{"compound": "C at the Σ3 (111)[1-10] STGB of W (bcc)", "system": "segregant areal density 1.44 nm^-2", "method": "RPBE", "remark": "the same calculation in r2SCAN missed its lab check", "minimum segregation energy over all sites, relative to the most stable bulk W site (negative if bound) [eV]": -2.89}